Calculated properties

Calculations on the (F_{C} + Ge_{Si}) complex in 4H-SiC [No. 186] (4H polytype, charge 0, spin 1/2, on the hexagonal site of Si and the quasi-cubic site of C, about C1 symmetry, nucleus: F with 1 Si at 1.65 Å, part of the defect, 2.27 Å from the atom with the most spin) with r2SCAN on HSE06 geometries yield a spin-up minus spin-down electron count in the atom's Voronoi cell of 0.016 electrons. With a mean-field microkinetic model on r2SCAN+rVV10//rev-vdW-DF2 (worse than guessing on published processes), we obtain for the thermal ALD process for NiSi with Ni(CO)4 as the first precursor and SiH2I2 as the second reactant on Ni- and Si-co-terminated NiSi(111) (doses: 10 Pa for 2 s then 100 Pa for 10 s, with 5 s purges) (remark: this model missed its lab check; growth from the precursor alone may be false; the model has no sink for the precursor's carbon, so any that stays limits growth; some by-products' volatility is assumed; no growth of NiSi, with solid C favoured; that may be false, as this functional puts deposition too far uphill) a net areal density of Si atoms added per cycle at 100 °C of 0.00 atoms/nm², a net areal density of Ni atoms added per cycle at 200 °C of 0.097 atoms/nm² and a net areal density of Si atoms added per cycle at 200 °C of 0.057 atoms/nm². Calculations on the gas-phase protolysis Ni(CH2CHCH2)Cp + PH3 → Ni(PH2)Cp + CH3CHCH2 with CCSD(T)//ωB97X-D3(BJ) (remark: the same calculation in ωB97M-V missed its lab check on transition metals' reaction enthalpies; a large T1 diagnostic) yield a ΔH_rxn at 298 K of 102.4 kJ/mol. Calculations on polar orthorhombic (Pca21) Hf0.5Zr0.5O2 with Pr on 18.8% of the cation sites and compensating vacancies on 4.69% of the O sites (stress-free, one quasi-random Hf13Zr13Pr6O61 cell, single domain, axis 1 the long one and 3 along the polarization as counted from fluorite) with r2SCAN+rVV10 (remark: not checked against measurements; the polar phase is strongly distorted) yield a second-order elastic constant C11 of 310 GPa, a second-order elastic constant C22 of 365 GPa, a second-order elastic constant C33 of 362 GPa, a second-order elastic constant C23 of 124 GPa, a second-order elastic constant C13 of 104 GPa and a second-order elastic constant C12 of 119 GPa. Calculations on the (Nb_{Hf} + Si_{Hf}) complex in monoclinic HfO2 [No. 14] (M_tot = 1 μ_B at q = +2, M_tot = 0 μ_B at q = +1) with HISS (remark: the same atoms are lower as another defect) yield a total mass-weighted distortion ΔQ (+2/+1) of 3.28 amu^½ Å and a largest atom displacement on changing charge state, +2/+1 of 0.21 Å. With r2SCAN+rVV10, we obtain for the ligand transfer F* + SnCl4 → Cl* + SnFCl3, which hands Cl to a top Al atom (originally bonded to 3 O and 3 F) on fluorinated α-Al2O3(0001) with 15.3×10¹⁴ F/cm² (lateral cell area of 1.37 nm²) (remark: not checked against measurements) an energy of adsorption before the reaction step (negative if bound) of -0.36 eV and an energy of reaction from isolated reactants to desorbed products, with the surface in its most stable structure found of 1.47 eV. Calculations on the (Ca_{Ga} + Si_{Ga}) complex in monoclinic Ga2O3 (charge 0, on the Ga site with 6 O at 1.94 to 2.07 Å and the Ga site with 4 O at 1.84 to 1.87 Å, atom: Ca with 6 O at 2.20 to 2.30 Å, part of the defect) with r2SCAN ΔSCF (remark: such values missed their lab check, which had only other elements) yield a Ca 2p core-level shift with respect to Ca_Ga in the -1 charge state of 0.57 eV, an initial-state Ca 2p binding-energy shift with respect to the Ca_Ga defect with charge -1 of 0.55 eV and a final-state component of the Ca 2p CLS (vs. Ca_Ga with q = -1) of 0.02 eV. Calculations on (001)-oriented polar orthorhombic Hf0.5Zr0.5O2 (space group Pca2_1) between short-circuited oxygen-terminated IrO2(100) electrodes (8 cation planes thick, ordered alloy, rutile IrO2 strained to fit the film, abrupt single-domain model, polarization counted from cubic fluorite, with 1/2 O removed for each outermost cation at its top interface, polarized away from the top interface) with PBEsol with a finer k-mesh on r2SCAN+rVV10 geometries (remark: not checked against measurements; the reference film became distorted at an interface; includes any change in the interface's reconstruction) yield an energy relative to the stoichiometric interface (O2 reference at 0 K, uncorrected) of 2.68 eV per O removed. Calculations on a Ga atom (bonded to 4 O; 3.92 Å from the defect) at an O vacancy holding one H (charge -1; as H on metal; the missing O was bonded to 2 In and 1 Zn; nearest metals In at 1.8 Å, In at 1.9 Å, Zn at 2.2 Å, Ga at 3.3 Å and Zn at 3.5 Å) in a-InGaZnO4 obtained at a quenching rate of 3 K ps⁻¹ with r2SCAN meta-GGA (remark: not checked against measurements; a learned potential made the glass; it may ionize in a larger cell; metals trap two of the electrons, and in HSE06 such forms are almost never as stable as charge +1; without the cell's charged background, about 0.2 eV higher per unit of positive charge; with the core hole its sign may differ) yield an initial-state Ga 1s core-level binding energy shift relative to the Ga average in the defect-free film of -0.04 eV and an initial-state Ga 1s core-level shift (CLS) from the same atom's binding energy in the pristine structure of -0.04 eV. With r2SCAN meta-GGA, we obtain for amorphous HfAl2O5 with one added Ir atom (q = 0, average of the lowest-energy sites of the cells) (remark: this method missed its lab check; a learned potential made the glass) a minimum interatomic distance to Ir of 1.98 Å. Calculations on Si nitride Si-N scission by H3PO4 (Si(NH2)3-NH2 cluster, aqueous phase) (plus 6 explicit H2O, etchant conc. 1 M, proceeding associatively) with LC-ωPBE-D3(BJ)/SMD//B3LYP-D4 (remark: this method missed its lab check; ωB97M-V's Si-N barriers are far below those from measured etch rates) yield a Gibbs free energy barrier at 25 °C (largest rise from the reactants or any preceding minimum) of 48.0 kJ/mol and a log₁₀(k_TST/s⁻¹) per bond (25 °C, [etchant] = 1 M) of 4.4. With r2SCAN meta-GGA, we obtain for a Ga atom (bonded to 5 O; 3.20 Å from the defect) at an O vacancy (charge +2; the missing O was bonded to 3 Ga; nearest metals Ga at 1.8 Å, Ga at 2.0 Å, Ga at 2.4 Å, Ga at 3.2 Å and Ga at 3.2 Å) in amorphous Ga-Zn-O with Ga:Zn = 5:1 (remark: such values missed their lab check; a learned potential made the glass) a quadrupole interaction constant C_Q of the ⁷¹Ga nucleus of -18.4 MHz and a η (EFG) of 0.27. With r2SCAN on r2SCAN+rVV10 geometries, we obtain for a Si atom (bonded to 2 N and 2 C) of intact adsorbed SiMe2(NMe2)2 on clean In0.5Ga0.5As(110) (at a coverage of 0.69/nm²) (remark: the alloy is an ordered stand-in) a ground-state Bader charge of Si of 2.92 e, a final-state Bader charge of Si, including the core-hole charge of 2.35 e and a Bader electrons gained by the adsorbate upon core-hole creation (overestimates the charge transfer) of 0.14. Calculations on the etch step (*CH2)SiF3 + H2O(g) → *CH3 + SiF3(OH)(g) (H2O breaking the last Si-C back bond) on OH-terminated SiO2(101) (α-cristobalite, single silanols, 4.9 OH nm⁻²) (periodic slab with a lateral area of 1.63 nm²) with transition-state theory on HSE06-D3(BJ)//r2SCAN+rVV10 (remark: r2SCAN+rVV10 missed its lab check on barriers) yield a log₁₀[r(1 Torr, 25 °C)/s⁻¹] for reaction from the gas phase (r per free site) of -23.3, a log₁₀[r(1 Torr, 250 °C)/s⁻¹] for reaction from the gas phase (r per free site) of -12.8, a log₁₀[r(1 Torr, 600 °C)/s⁻¹] for reaction from the gas phase (r per free site) of -7.0, a log10 of the rate constant in s⁻¹ for reaction from the adsorbed state at 25 °C of -21.9, a log10 of the rate constant in s⁻¹ for reaction from the adsorbed state at 250 °C of -7.8 and a log10 of the rate constant in s⁻¹ for reaction from the adsorbed state at 600 °C of -0.3. With optB88-vdW//rev-vdW-DF2, we obtain for PH2 adsorbed on Mo/Si-terminated tetragonal MoSi2(110) (remark: the same calculation in rev-vdW-DF2 missed its lab check) a formation energy referenced to gas-phase PH3 and H2 of -1.14 eV. With HSE06-D3(BJ)//r2SCAN+rVV10 with a CCSD(T) cluster correction, we obtain for the etch step (*Ge)SiH3 + HF(g) + H2O(g) → *GeH + H2O(g) + SiH3F(g) (HF breaking the last Si-Ge back bond, with H2O as the proton's relay) on slab of Ge(111) whose top-layer atoms are each capped with one H (periodic slab with a lateral area of 1.25 nm²) (remark: not checked against measurements) a combined adsorption energy E_ads of both molecules in the pre-reaction complex (negative if favourable) of -0.59 eV, an energy of reaction for infinitely separated reactants and products of -0.80 eV, a reaction energy ΔEr (free reactants to adsorbed products, desorption excluded) of -1.23 eV and a ΔE for desorbing both volatile reaction products of 0.44 eV. With rev-vdW-DF2, we obtain for the CHCHCCHCHCHCC* + O* → CHCHCCCHCHCC* + OH* step on the (100) surface of Rh (remark: not checked against measurements) a reaction energy at infinite separation of the adsorbed species of 0.21 eV. Calculations on the gas-phase dissociative ionization e⁻ + TiCl3(dmp) → TiCl3 + dmp⁺ (rearranged) + 2 e⁻ (dmp: 3-dimethylaminopropyl) with r2SCAN-D4//ωB97X-D3(BJ) (remark: not checked against measurements) yield a reaction threshold energy from thermochemistry at 0 K of 7.90 eV. With rev-vdW-DF2, we obtain for MoO2Cl2/Si-terminated Mo3Si(110) with an Mo precoverage of 17.7 nm⁻² (simulation cell of 1.35 nm² in the surface plane) (remark: this method missed its lab check on clean surfaces; an adsorbed state may be short-lived; it may split as it lands) an adsorbate binding energy (negative = attractive) of -7.37 eV. With ωB97X-D3(BJ), we obtain for the protolytic elimination of HF from SiF4 + H2O2 to form SiF3OOH in the gas phase a Si-O distance (new bond, first product) of 1.64 Å, a Mayer bond order (MBO) of the newly formed Si–O bond in the first product of 1.27, a Hirshfeld charge q(Si) in the first product of 0.64 e, a H-F distance (new bond, second product) of 0.93 Å and a H-F Mayer BO (bond formed, product 2) of 0.97. With r2SCAN meta-GGA, we obtain for the (N_{C} + O_{C}) complex in diamond (C) (charge 0, Cs symmetry, atom: the defect's O, with 2 C as neighbours) an Einstein wavenumber ν̃_E in the stiffest direction with the remaining atoms held fixed of 858 cm⁻¹, a single-atom vibrational frequency along the axis of intermediate stiffness with all other atoms frozen of 755 cm⁻¹ and an Einstein-oscillator wavenumber ν̃_E for one atom vibrating along its axis of smallest force constant in an otherwise rigid lattice of 530 cm⁻¹. With r2SCAN ΔSCF on r2SCAN+rVV10 geometries, we obtain for an I atom (bonded to Si, and to Co of the surface) of intact adsorbed SiI4 on CoSi2(111) (bare, Si-Co-Si termination) (at a coverage of 0.91/nm²) (remark: its lab check passed, but had no case like this; at best metastable, as a reacted form is lower) an I 3d5/2 binding energy (referenced to the Fermi level, calibrated to one measured line) of 620.07 eV. Calculations on a single Al atom adsorbed at the B step edge (triangular microfacet) of Ir(111) with DFT (PBEsol) (remark: the same calculation in r2SCAN+rVV10 missed its lab check on barriers) yield an Ea for hopping on the upper terrace of 0.264 eV, a diffusion barrier for hopping along the lower step edge of 0.307 eV, a step-descent barrier by hopping, from the upper step edge of 0.321 eV, an excess energy of the hop-down transition state over the terrace-hop transition state of 0.054 eV, an exchange barrier for interlayer transport down the step, measured from the upper-edge site of 0.755 eV and an EES (exchange), descent saddle relative to terrace saddle of 0.488 eV. With HSE06 on r2SCAN+rVV10 geometries, we obtain for polar o-HfO2 with 12.5% of the cations replaced by Gd and 3.12% of the O sites left vacant as compensation (in-plane cell vectors of the polar phase's (111) plane scaled by -2% biaxial strain, own orientation of lowest energy, one special quasi-random Hf28Gd4O62 cell) (remark: not checked against measurements) a relative energy (polar Pca2_1 film = 0) of -0.4 meV per formula unit. With HSE06 hybrid DFT, we obtain for the (N_{P} + O_{P}) complex in zinc-blende InP (charge 0, spin 1/2, about Cs symmetry, nucleus: P with 4 In at 2.55 to 2.60 Å, 4.44 Å from the atom with the most spin, mean of 2 alike) (remark: the isotropic part lacks core polarization) a ³¹P Fermi contact hyperfine constant of 49.6 MHz and a ³¹P anisotropic hyperfine coupling constant b (A∥ = a + 2b) of 4.13 MHz. With transition-state theory on RPBE//r2SCAN+rVV10, we obtain for the etch step (*N)(*O)2Si(NH2) + HF(g) → (*N)(*O)2SiF + NH3(g) (HF replacing NH2) on non-crystalline Si2N2O with functional groups at areal densities of 1.7 nm⁻² (NH2), 3.4 nm⁻² (OH) and 3.4 nm⁻² (NH) (at the Si atom initially bonded to two O (1.63, 1.64 Å) and two N (1.71, 1.72 Å), 1.71 Å bond cleaved, 1.18 nm² surface cell) (remark: r2SCAN+rVV10 missed its lab check on barriers; its edge-sharing tetrahedra may be unusually reactive; one patch of a glass that a learned potential made; one site of one small amorphous model; the surface is metastable, as it has a lower form) a log₁₀[r(1 Torr, 250 °C)/s⁻¹] for reaction from the gas phase (r per free site) of 0.0, a log₁₀[r(1 Torr, 600 °C)/s⁻¹] for reaction from the gas phase (r per free site) of 0.9, a log10 of the rate constant in s⁻¹ for reaction from the adsorbed state at 25 °C of -0.6, a log10 of the rate constant in s⁻¹ for reaction from the adsorbed state at 250 °C of 5.3 and a log10 of the rate constant in s⁻¹ for reaction from the adsorbed state at 600 °C of 8.4. With r2SCAN meta-GGA, we obtain for an In atom (bonded to 4 O; to 5 O without the defect; 2.68 Å from the defect) at an O vacancy (charge +2; the missing O was bonded to 2 In and 1 Ga; nearest metals In at 2.1 Å, In at 2.7 Å, Ga at 3.0 Å, Ga at 3.0 Å and Ga at 3.2 Å) in amorphous In-Ga-O with In:Ga = 1:1 (remark: such values missed their lab check, which had only other elements; a learned potential made the glass; includes a lasting rearrangement of the glass) a ¹¹⁵In quadrupolar coupling constant C_Q of -248 MHz and a η (EFG) of 0.80. With HSE06 hybrid DFT, we obtain for the (Nb_{Zr} + Y_{Zr}) complex in monoclinic ZrO2 (charge -1, spin 1/2, about C1 symmetry, nucleus: Nb with 7 O at 2.01 to 2.28 Å, part of the defect and with the most spin) (remark: transition-metal guests' couplings missed their lab check; much of the isotropic part may be the PAW potential's error; the PAW potential put a test molecule's isotropic part far off; the orbital term is left out, and may be large) an A_iso(⁹³Nb) of -250 MHz. Calculations on the gas-phase ligand exchange ReCl5 + AlH(CH3)2 → ReHCl4 + Al(CH3)2Cl with ωB97X-D3(BJ) yield a Re-H distance (new bond, first product) of 1.63 Å, a Mayer bond order (MBO) of the newly formed Re–H bond in the first product of 0.94, a Hirshfeld charge q(Re) in the first product of 0.43 e, an Al-Cl distance (new bond, second product) of 2.11 Å, an Al-Cl Mayer BO (bond formed, product 2) of 1.14 and a Hirshfeld atomic charge of Al in the second reaction product of 0.58 e. With r2SCAN+rVV10, we obtain for the layered Ruddlesden-Popper perovskite Sr4Hf3O10 ((001)-oriented film under 0% biaxial strain, space group P21/c) (remark: not checked against measurements; the Ruddlesden-Popper cell can't hold tilts that may lower it) an ECoN(Hf) of 6, a max. Hf displacement from ideal site of 0.09 Å and a max. O displacement from ideal site of 0.40 Å. With LAK on r2SCAN geometries, we obtain for an In atom (neighbours O at 2.06, 2.14, 2.16 and 2.18 Å; H at 1.88 Å; nearest metal In at 3.21 Å; 1.88 Å from the defect) at an O vacancy holding one H (charge +1; as H on metal; the missing O was bonded to 4 In; nearest metals In at 1.9 Å, In at 2.2 Å, In at 2.2 Å, In at 2.7 Å and In at 3.4 Å) in amorphous-phase In2O3 (remark: such values missed their lab check, which had only other elements; a learned potential made the glass) a ¹¹⁵In quadrupolar coupling constant C_Q of 175 MHz and a η (EFG) of 0.12. With transition-state theory with Eckart tunneling on PBE0-D3(BJ)//ωB97X-D3(BJ), we obtain for the gas-phase abstraction Cu(P(CH3)3)Cp + CH3 → Cu(P(CH2)(CH3)2)Cp + CH4 (remark: not checked against measurements) a log10(k∞/cm³ molecule⁻¹ s⁻¹) at 100 °C of -17.3, a log10(k∞/cm³ molecule⁻¹ s⁻¹) at 200 °C of -16.6, a log10(k∞/cm³ molecule⁻¹ s⁻¹) at 300 °C of -16.1 and a log10(k∞/cm³ molecule⁻¹ s⁻¹) at 400 °C of -15.6.